Computed values

ordered In0.2Al0.8 (I4/mmm)
functional: GGA-PBEsol
density of states N(E) averaged over approximately E_F ± 0.2 eV: 0.430 states/eV per atom

ZnCdMg2S4 (R-3m), point defect Cl_S (next to 3 Cd and 3 Mg), 25% Cl
functional: HSE03
remark: doubtful
net spin magnetic moment per cell: 0.105 μ_B
maximum atom-resolved spin moment: 0.045 μ_B